Compound  Space group  System  Functional  Remark  Result
Ti2CN  I41/amd  vacancy-assisted diffusion of substitutional Sc on Ti sites, an ordered alloy  optB86b-vdW on r²SCAN geometries  the same calculation in r2SCAN missed its lab check; diffusion in real samples may be far faster  activation energy of diffusion with equilibrium vacancies (against bulk Ti) 10.30 eV
IrSi  Pnma  Ni migration by the vacancy mechanism, on Ir's site, paired with a vacancy of Ir, axes b < a < c, rich limits set by the pure elements or spontaneous vacancies, ignoring other compounds  optB86b-vdW on r²SCAN geometries  the same calculation in r2SCAN missed its lab check; an upper bound; diffusion in real samples may be far faster  activation energy of diffusion with equilibrium vacancies (Ir-rich) 4.36 eV; activation energy of diffusion with equilibrium vacancies (Si-rich) 3.06 eV
ZrN  Fm-3m  Os migration by the vacancy mechanism, on Zr's site, paired with a vacancy of Zr, rich limits set by the pure elements or spontaneous vacancies, ignoring other compounds  DFT-r2SCAN  this method missed its lab check; a structure wasn't relaxed in its final electronic state; diffusion in real samples may be far faster  activation energy of diffusion with equilibrium vacancies (Zr-rich) 4.66 eV; activation energy of diffusion with equilibrium vacancies (N-rich) 2.45 eV
TiN  Fm-3m  Bi migration by the vacancy mechanism, on N's site, paired with a vacancy of N, rich limits set by the pure elements or spontaneous vacancies, ignoring other compounds  DFT-r2SCAN  this method missed its lab check; diffusion in real samples may be far faster  activation energy of diffusion with equilibrium vacancies (Ti-rich) 2.70 eV; activation energy of diffusion with equilibrium vacancies (N-rich) 4.92 eV
Pt-Al compound PtAl2  Fm-3m  vacancy-assisted Mo migration, on Al's site, paired with a vacancy of Al, rich limits set by the pure elements or spontaneous vacancies, ignoring other compounds  RPBE on r²SCAN geometries  the same calculation in r2SCAN missed its lab check; diffusion in real samples may be far faster  activation energy of diffusion with equilibrium vacancies (Pt-rich) 2.10 eV; activation energy of diffusion with equilibrium vacancies (Al-rich) 3.42 eV
Sc-Al compound ScAl  Pm-3m  vacancy-assisted Ag migration, on Al's site, paired with a vacancy of Al, rich limits set by the pure elements or spontaneous vacancies, ignoring other compounds  RPBE on r²SCAN geometries  the same calculation in r2SCAN missed its lab check; the whole cell distorts, so it may depend on the cell's size; an upper bound; diffusion in real samples may be far faster  activation energy of diffusion with equilibrium vacancies (Sc-rich) 2.78 eV; activation energy of diffusion with equilibrium vacancies (Al-rich) 3.64 eV
Ta2C (tantalum carbide)  P-3m1  vacancy-assisted Pt migration, on Ta's site, paired with a vacancy of Ta, rich limits set by the pure elements or spontaneous vacancies, ignoring other compounds  optB86b-vdW on r²SCAN geometries  the same calculation in r2SCAN missed its lab check; diffusion in real samples may be far faster  activation energy of diffusion with equilibrium vacancies (Ta-rich) 7.27 eV; activation energy of diffusion with equilibrium vacancies (C-rich) 6.27 eV
W2C  P-31m  Pd migration by the vacancy mechanism, on W's site, paired with a vacancy of W, rich limits set by the pure elements or spontaneous vacancies, ignoring other compounds  optB86b-vdW on r²SCAN geometries  the same calculation in r2SCAN missed its lab check; diffusion in real samples may be far faster  activation energy of diffusion with equilibrium vacancies (W-rich) 4.37 eV; activation energy of diffusion with equilibrium vacancies (C-rich) 4.29 eV
RuSi (ruthenium silicide)  Pm-3m  vacancy-assisted Re migration, on Ru's site, paired with a vacancy of Ru, rich limits set by the pure elements or spontaneous vacancies, ignoring other compounds  RPBE on r²SCAN geometries  the same calculation in r2SCAN missed its lab check; diffusion in real samples may be far faster  activation energy of diffusion with equilibrium vacancies (Ru-rich) 5.26 eV; activation energy of diffusion with equilibrium vacancies (Si-rich) 4.79 eV
Ni-Al compound NiAl  Pm-3m  vacancy-assisted La migration, on Al's site, paired with a vacancy of Al, rich limits set by the pure elements or spontaneous vacancies, ignoring other compounds  RPBE on r²SCAN geometries  the same calculation in r2SCAN missed its lab check; diffusion in real samples may be far faster  activation energy of diffusion with equilibrium vacancies (Ni-rich) 1.82 eV; activation energy of diffusion with equilibrium vacancies (Al-rich) 2.87 eV
Zr  P63/mmc  vacancy-assisted Sc migration, on Zr's site, paired with a vacancy of Zr  RPBE on r²SCAN geometries  the same calculation in r2SCAN missed its lab check on differences between solutes  activation energy of diffusion with equilibrium vacancies 2.73 eV; activation energy of diffusion at a fixed vacancy concentration 0.68 eV
OsAl  Pm-3m  Na migration by the vacancy mechanism, on Al's site, paired with a vacancy of Al, rich limits set by the pure elements or spontaneous vacancies, ignoring other compounds  DFT-r2SCAN  this method missed its lab check; a lower, disordered structure isn't counted; diffusion in real samples may be far faster  activation energy of diffusion with equilibrium vacancies (Os-rich) 5.13 eV; activation energy of diffusion with equilibrium vacancies (Al-rich) 6.02 eV
RuTi  Pm-3m  Ta migration by the vacancy mechanism, starting from Ta on Ru's site and a vacancy of Ru, whose lowest pair has Ta moved to Ti's site, rich limits set by the pure elements or spontaneous vacancies, ignoring other compounds  DFT-r2SCAN  this method missed its lab check; an upper bound; diffusion in real samples may be far faster  activation energy of diffusion with equilibrium vacancies (Ru-rich) 7.05 eV; activation energy of diffusion with equilibrium vacancies (Ti-rich) 5.36 eV
MoC  P-6m2  La migration by the vacancy mechanism, on Mo's site, paired with a vacancy of Mo, rich limits set by the pure elements or spontaneous vacancies, ignoring other compounds  PBEsol on r²SCAN geometries  the same calculation in r2SCAN missed its lab check; diffusion in real samples may be far faster  activation energy of diffusion with equilibrium vacancies (Mo-rich) 8.05 eV; activation energy of diffusion with equilibrium vacancies (C-rich) 7.60 eV
TiTaN2 (titanium tantalum nitride)  I41/amd  vacancy-assisted diffusion of substitutional Fe on N sites, an ordered alloy  DFT-r2SCAN  this method missed its lab check; diffusion in real samples may be far faster  activation energy of diffusion with equilibrium vacancies (against N2) 4.14 eV
MoSi2 (molybdenum silicide)  I4/mmm  vacancy-assisted Sb migration, on Si's site, paired with a vacancy of Si, rich limits set by the pure elements or spontaneous vacancies, ignoring other compounds  RPBE on r²SCAN geometries  the same calculation in r2SCAN missed its lab check; may not be converged with the cell's size; diffusion in real samples may be far faster  activation energy of diffusion with equilibrium vacancies (Mo-rich) 1.46 eV; activation energy of diffusion with equilibrium vacancies (Si-rich) 2.15 eV